compound  case  method  remark  O 1s binding energy shift in the initial-state approximation, relative to the O mean in the pristine film [eV]  initial-state contribution to the O 1s binding energy shift, referenced to the same atom with no defect present [eV]
amorphous oxide of Ga and Zn in the atomic ratio 1:1  O atom (bonded to 2 Ga and 1 Zn; 3.16 Å from the defect) at an O vacancy (charge +2; the missing O was bonded to 2 Ga and 1 Zn; nearest metals Ga at 2.0 Å, Ga at 2.1 Å, Zn at 2.1 Å, Ga at 2.2 Å and Ga at 3.2 Å)  DFT (r2SCAN)  not checked against measurements; a learned potential made the glass; includes a lasting rearrangement of the glass; without the cell's charged background, about 0.2 eV higher per unit of positive charge; with the core hole its sign may differ  0.09  0.32